{"compound": "TaWAs2", "space_group": "Imm2", "method": "r2SCAN", "ΔH_f [eV/atom]": -0.25}
{"compound": "Cd1 Cu2 S1 Se1 Sn1 Te2", "space_group": "Cm, no. 8", "method": "PET-OMat-S (machine-learned potential)", "ΔH_f [eV/atom]": -0.29}
{"compound": "Au2 Ir1 Mg3", "space_group": "P4/mmm, no. 123", "method": "PBEsol", "ΔH_f [eV/atom]": -0.48}
{"compound": "Ag1 Au1 Y2", "space_group": "Fm-3m, no. 225", "method": "WC", "ΔH_f [eV/atom]": -0.65}
{"compound": "Na2PbCdCl6", "space_group": "R3", "method": "SOGGA", "remark": "doubtful: it includes the strain energy of another functional's geometry", "ΔH_f [eV/atom]": -1.37}
{"compound": "Mg2 Sc1 Y3", "space_group": "P4/mmm, no. 123", "method": "PET-OMAD-S (machine-learned potential)", "ΔH_f [eV/atom]": -0.03}
{"compound": "W2O2I7Br", "space_group": "P1", "method": "LDA", "remark": "doubtful: it includes the strain energy of another functional's geometry", "ΔH_f [eV/atom]": -1.02}
{"compound": "Pt2 Ru4 Ta1 W1", "space_group": "C2/m, no. 12", "method": "r2SCAN", "ΔH_f [eV/atom]": -0.29}